Within N12, monoclinic MnCrCo2Ge2 [C2/m] is found to have a net moment of 0.9 μB per atom.
Within GGA-PBEsol, monoclinic PtNi3(010) [C2/m] (t_film = 5.2 Å) is found to have a net moment of 0.6 μB per atom.
Within HSE, tetragonal CaIrFeGe2(100) [I-4m2] (t_film = 8.1 Å) is found to have a net moment of 0.5 μB per atom.
The (110) surface of GdNbO4 [C2/c] (4.8 Å film) was studied in HSEsol, where its net moment equals 1.2 μB per atom.
Within PBEsol+SOC, the (101) surface of Gd2O2Te [I4/mmm] (11.2 Å film) is found to have a net moment of 2.8 μB per atom.
Within r2SCAN+rVV10, monoclinic InMnF3(100) [C2/m] (t_film = 16.2 Å) (remark: not the ground state) is found to have a net moment of 1.0 μB per atom.
Within HSE, the (100) surface of CoNi5 [Cmmm] (10.4 Å film) (remark: doubtful: the run may have ended in a false, metastable or unconverged electronic or spin state) is found to have a net moment of 1.0 μB per atom.
monoclinic CoPdNi4B2 [Pm] was studied in HSE, where its net moment equals 0.3 μB per atom.
Within TASK, the (001) surface of V2Pd5 [C2/c] (7.0 Å film) is found to have a net moment of 0.7 μB per atom.
Within HSE12, α-TeVO4(001) (t_film = 12.1 Å) is found to have a net moment of 0.2 μB per atom.
Within GGA-PBEsol, cubic HfU3N4 [Pm-3m] is found to have a net moment of 0.3 μB per atom.
orthorhombic Hf2WTiO8(001) [Immm] (t_film = 10.1 Å) was studied in r²SCAN (remark: doubtful), where its net moment equals 0.2 μB per atom.
cotunnite-type MnF2 [Pnma] was studied in LDA (remark: not the ground state), where its net moment equals 1.7 μB per atom.
Within GGA-PBEsol, tetragonal ZrCo2P2(100) [I4/mmm] (t_film = 7.3 Å) is found to have a net moment of 0.0 μB per atom.
A thin (100)-oriented layer of Sc3SiSe (thickness: approx. 15 Å, indexing: ordered cell, substitution: Fe for outermost Sc) was studied in HISS, where its net moment equals 0.2 μB per atom.
monoclinic MnFeCo3NiPd2 [C2/m] was studied in r²SCAN, where its net moment equals 1.7 μB per atom.
Within r²SCAN, monoclinic Co5Cu2 [C2/m] is found to have a net moment of 1.3 μB per atom.
monoclinic Fe8Al2Si(100) [C2/m] (t_film = 5.0 Å) was studied in LDA, where its net moment equals 1.6 μB per atom.
tetragonal ScTiAg4 [P4/mmm] was studied in LDA, where its net moment equals 0.1 μB per atom.
Within r²SCAN, a thin (110)-oriented layer of MnRhTe (slab thickness of about 11 Å, surface indexed in the ordered cell) is found to have a net moment of 1.4 μB per atom.
Within r²SCAN, rhombohedral Co3Zn(11-20) [R-3m] (t_film = 3.8 Å) is found to have a net moment of 1.4 μB per atom.
Within HISS, cubic Ti3In [Fm-3m] is found to have a net moment of 0.6 μB per atom.
A thin (100)-oriented layer of CoPt2Ni4 (thickness: approx. 8 Å, indexing: ordered cell, substitution: Fe for outermost Pt) was studied in GGA-PBEsol, where its net moment equals 1.1 μB per atom.
Within GGA-PBEsol, Fe2RuIr8 [C2/m] (remark: not the ground state) is found to have a net moment of 0.4 μB per atom.
tetragonal NiTaO4 [I4_1md] was studied in HSE, where its net moment equals 0.2 μB per atom.
Within TASK, monoclinic Ba2CoB2O6(100) [C2/m] (t_film = 12.5 Å) (remark: not the ground state) is found to have a net moment of 0.3 μB per atom.
Within N12, Zr4Ti3Mn5V4 [I4mm] is found to have a net moment of 0.0 μB per atom.
The (10-10) surface of CeNiZn [P-62m] (5.9 Å film) was studied in GGA-PBEsol, where its net moment equals 0.3 μB per atom.
Within GGA-PBEsol, the (001) surface of CrBr2 [P42/mnm] (7.5 Å film) is found to have a net moment of 1.3 μB per atom.
Within r²SCAN, orthorhombic DyNiIn2(001) [Cmcm] (t_film = 3.7 Å) is found to have a net moment of 1.3 μB per atom.
tetragonal RhCo(110) [P4/mmm] (t_film = 9.2 Å) was studied in BEEF-vdW, where its net moment equals 1.5 μB per atom.
In2FeCo9N3 [P-3m1] was studied in N12, where its net moment equals 0.8 μB per atom.